PtBa$_4$P, film, in (001) orientation,, about 10 Å thick (on the ordered crystal's own axes), with Rh for the outermost Pt | HSEsol | net spin moment 0.07 μ_B/atom
CoNi3Cu4 [Fmm2] | DFT-PBEsol | net spin moment 0.35 μ_B/atom
Cr2O3, (010) film, about 8 Å thick | MS-B86bl (remark: not the ground state) | net spin moment 1.20 μ_B/atom
La2Mn2CGe2 [C2/m], (010) surface, 10.2 Å film | HISS | net spin moment 1.12 μ_B/atom
(110) tetragonal Mn$_5$Nb$_4$Zr surface [P4/mmm], 4.3 Å film | DFT-HSE06 | net spin moment 0.93 μ_B/atom
VSnS4 [Imma] | DFT-PBEsol | net spin moment 0.12 μ_B/atom
(010) orthorhombic Co$_3$IrRu surface [Imm2], 5.3 Å film | HISS | net spin moment 1.88 μ_B/atom
Co4Pd2PtMn2 [C2/m] | HISS | net spin moment 1.86 μ_B/atom
Mn3Fe2Co3 [Pmm2] | PBEsol+SOC (remark: doubtful) | net spin moment 0.17 μ_B/atom
(10$\bar{1}$1) rhombohedral Ni$_2$PdCo$_2$ surface [R$\bar{3}$m], 4.4 Å film | DFT-PBEsol | net spin moment 1.07 μ_B/atom
Cs2MoOF5, (100) film, about 10 Å thick ({110} on the underlying cubic axes) | DFT-PBEsol | net spin moment 0.11 μ_B/atom
orthorhombic AlVF$_5$ [Immm] | DFT-PBEsol | net spin moment 0.43 μ_B/atom
hexagonal Al$_3$CuTi$_2$ [P6$_3$/mmc] | DFT-r2SCAN | net spin moment 0.29 μ_B/atom
(010) orthorhombic PtCoW surface [Imm2], 9.2 Å film | DFT-r2SCAN | net spin moment 0.40 μ_B/atom
orthorhombic Pd$_5$Co [Cmmm] | DFT (LDA) | net spin moment 0.61 μ_B/atom
Cs2RhF4Cl2 [I4/mmm], (100) surface, 6.9 Å film | HSE03 | net spin moment 0.11 μ_B/atom